{"formula": "Mn₃Ir", "sg": "Pm3̄n, cubic", "xc": "SevenNet-0 (machine-learned potential)", "remark": "not the ground state", "longitudinal acoustic velocity (polycrystalline average) [km s⁻¹]": 3.452, "S-wave velocity of the polycrystalline material [km s⁻¹]": 2.154, "Debye temperature derived from elastic moduli [K]": 298.6}
{"formula": "Al₃P₂As", "sg": "Pmn2₁, orthorhombic", "xc": "r²SCAN", "longitudinal acoustic velocity (polycrystalline average) [km s⁻¹]": 7.332, "S-wave velocity of the polycrystalline material [km s⁻¹]": 4.194, "Debye temperature derived from elastic moduli [K]": 500.9}
{"formula": "YZrZn2", "sg": "Fm-3m", "xc": "SevenNet-l3i5 (machine-learned potential)", "longitudinal acoustic velocity (polycrystalline average) [km s⁻¹]": 4.362, "S-wave velocity of the polycrystalline material [km s⁻¹]": 2.167, "Debye temperature derived from elastic moduli [K]": 263.9}
{"formula": "MgB₂Se₃S", "sg": "Cm, monoclinic", "xc": "PBEsol", "longitudinal acoustic velocity (polycrystalline average) [km s⁻¹]": 4.073, "S-wave velocity of the polycrystalline material [km s⁻¹]": 2.370, "Debye temperature derived from elastic moduli [K]": 293.3}
{"formula": "InGaAlAs₃", "sg": "Cm, monoclinic", "xc": "PBEsol", "longitudinal acoustic velocity (polycrystalline average) [km s⁻¹]": 4.772, "S-wave velocity of the polycrystalline material [km s⁻¹]": 2.680, "Debye temperature derived from elastic moduli [K]": 306.1}
{"formula": "CdLaYAl", "sg": "F4̄3m, cubic", "xc": "PET-MAD-S 1.6 (machine-learned potential)", "longitudinal acoustic velocity (polycrystalline average) [km s⁻¹]": 4.027, "S-wave velocity of the polycrystalline material [km s⁻¹]": 2.174, "Debye temperature derived from elastic moduli [K]": 241.2}
{"formula": "RbNaHgF₆", "sg": "P312, trigonal", "xc": "PBEsol", "remark": "doubtful: the cell is unstable against strain in DFT", "longitudinal acoustic velocity (polycrystalline average) [km s⁻¹]": 2.714, "S-wave velocity of the polycrystalline material [km s⁻¹]": 1.287, "Debye temperature derived from elastic moduli [K]": 160.5}
{"formula": "Ir₂BiSbP₂", "sg": "P2₁, monoclinic", "xc": "PBEsol", "longitudinal acoustic velocity (polycrystalline average) [km s⁻¹]": 4.973, "S-wave velocity of the polycrystalline material [km s⁻¹]": 2.869, "Debye temperature derived from elastic moduli [K]": 355.6}
{"formula": "Pd₆HfSn", "sg": "Fm3̄m, cubic", "xc": "LDA", "longitudinal acoustic velocity (polycrystalline average) [km s⁻¹]": 5.058, "S-wave velocity of the polycrystalline material [km s⁻¹]": 2.627, "Debye temperature derived from elastic moduli [K]": 353.7}
{"formula": "Sr4SeTeS2", "sg": "Cmmm", "xc": "HISS+SOC", "longitudinal acoustic velocity (polycrystalline average) [km s⁻¹]": 4.514, "S-wave velocity of the polycrystalline material [km s⁻¹]": 2.672, "Debye temperature derived from elastic moduli [K]": 281.3}
{"formula": "PtAs₂", "sg": "Pa3̄, cubic", "xc": "PBEsol", "longitudinal acoustic velocity (polycrystalline average) [km s⁻¹]": 5.098, "S-wave velocity of the polycrystalline material [km s⁻¹]": 2.924, "Debye temperature derived from elastic moduli [K]": 370.0, "lab value": "Debye temperature 325 K (approximate)"}
{"formula": "Al₂BiSbO₈", "sg": "Immm, orthorhombic", "xc": "PBEsol", "longitudinal acoustic velocity (polycrystalline average) [km s⁻¹]": 7.143, "S-wave velocity of the polycrystalline material [km s⁻¹]": 3.994, "Debye temperature derived from elastic moduli [K]": 599.9}
{"formula": "Ca₆PtO₈", "sg": "Fm3̄m, cubic", "xc": "PET-OMat-S (machine-learned potential)", "longitudinal acoustic velocity (polycrystalline average) [km s⁻¹]": 6.551, "S-wave velocity of the polycrystalline material [km s⁻¹]": 3.759, "Debye temperature derived from elastic moduli [K]": 510.5}
{"formula": "3C-SiC", "sg": "F4̄3m, cubic", "xc": "PBEsol", "longitudinal acoustic velocity (polycrystalline average) [km s⁻¹]": 12.10, "S-wave velocity of the polycrystalline material [km s⁻¹]": 7.630, "Debye temperature derived from elastic moduli [K]": 1147, "lab value": "longitudinal speed of sound 11.2 km/s (cubic), Debye temperature 1200 K (3C, quoted as acoustic-phonon Debye temperature, approximate); SiC (phase not stated): transverse speed of sound 7.74 km/s (ceramic, SiC-B grade, density 3.23 g/cm3)"}
{"formula": "Ta₂CoRu₅", "sg": "I4/mmm, tetragonal", "xc": "HSE06", "longitudinal acoustic velocity (polycrystalline average) [km s⁻¹]": 5.972, "S-wave velocity of the polycrystalline material [km s⁻¹]": 3.188, "Debye temperature derived from elastic moduli [K]": 440.8}
{"formula": "Ni₄SeO₃", "sg": "I4̄2m, tetragonal", "xc": "PBEsol", "longitudinal acoustic velocity (polycrystalline average) [km s⁻¹]": 5.529, "S-wave velocity of the polycrystalline material [km s⁻¹]": 2.194, "Debye temperature derived from elastic moduli [K]": 328.0}